Simulation summary

When rhombohedral Nb2Cr3Co [R-3m, rhombohedral] is calculated with DFT-PBEsol, the cell length a is 4.722 Å, the c is 12.25 Å, the crystal density is 8.438 g cm⁻³, the mean nearest-neighbour distance is 2.515 Å and the Nb–neighbour distance averaged over the 16 closest atoms is 2.855 Å. When rhombohedral AgInSeTe [R3m, rhombohedral] is calculated with DFT-r2SCAN, the cell length a is 4.483 Å, the c is 21.59 Å, the crystal density is 5.691 g cm⁻³, the mean nearest-neighbour distance is 2.718 Å and the Se–neighbour distance averaged over the 4 closest atoms is 2.760 Å. When cubic TiRhCu4 [F-43m, cubic] is calculated with DFT-r2SCAN, the cell length a is 6.693 Å, the crystal density is 8.970 g cm⁻³, the mean nearest-neighbour distance is 2.501 Å and the Cu–neighbour distance averaged over the 6 closest atoms is 2.366 Å. We ran DFT-r2SCAN on tetragonal PdNiGe [P4/nmm, tetragonal] and found that its cell length a is 3.611 Å, its c is 6.213 Å, its crystal density is 9.744 g cm⁻³, its mean nearest-neighbour distance is 2.391 Å and its Pd–neighbour distance averaged over the 13 closest atoms is 2.841 Å. Experimentally, it has a = 3.595, c = 6.272 Å (PbFCl type, X-ray diffraction) and a density of 9.74 g/cm³ (PbFCl type, X-ray density, X-ray diffraction). We ran DFT-r2SCAN on rhombohedral Zr2V3W [R-3m, rhombohedral] and found that its cell length a is 5.339 Å, its c is 12.38 Å, its crystal density is 8.466 g cm⁻³, its mean nearest-neighbour distance is 2.716 Å and its V–neighbour distance averaged over the 6 closest atoms is 2.638 Å. When Sr2Zn2In4SnPb [P4mm] (2 + 2 superlattice) is calculated with DFT-r2SCAN (remark: doubtful: the k-mesh, or the interpolation on it, may be too coarse), the cell length a is 4.776 Å, the c is 23.74 Å, the avg. NN distance (Sn) is 2.641 Å and the avg. NN distance (Pb) is 2.718 Å. We ran DFT-r2SCAN on monoclinic NbW5 [C2/m, monoclinic] and found that its cell length a is 10.09 Å, its length of lattice vector b is 3.185 Å, its c is 6.374 Å, its crystal density is 17.30 g cm⁻³, its mean nearest-neighbour distance is 2.743 Å and its conventional-cell β is 108.4 °. When VRu2Si [Fm-3m] is calculated with DFT-r2SCAN (remark: not the ground state), the cell length a is 5.906 Å, the crystal density is 9.067 g cm⁻³, the mean nearest-neighbour distance is 2.557 Å and the Si–neighbour distance averaged over the 8 closest atoms is 2.557 Å.